Calculated properties

When the (10-1) surface of Cs(C2HO4)(C2H2O4)·2H2O (P-1) (ending in half a plane of H over O, half a plane of H and Cs) is calculated with r2SCAN+rVV10, the outward relaxation of surface H atoms relative to the slab center is 0.15 Å.
We ran HSE06 on a random solid solution of Cu2MgSiSe2.5S1.5 (Pmn21) and found that its E_c(k ≈ (0, 0, 0.39)) − E_VBM is 2.72 eV.
When S on Sn's site in Ga4SnS7 (Pc) is calculated with DD-RSH-CAM, the ε(2+/+) − E_v is 0.32 eV, the E_c − ε(2+/+) is 3.46 eV, the ε(+/0) − E_v is 0.57 eV, the E_c − ε(+/0) is 3.20 eV, the ε(0/2-) − E_v is 2.00 eV and the E_c − ε(0/2-) is 1.78 eV.
We ran HSE06 on copper on the zinc site in 4H-ZnS (on the 2b lattice site, (x, y, z) = (1/3, 2/3, 0.25)) and found that its emission FWHM at 300 K for electron capture in charge state 0 is 0.29 eV.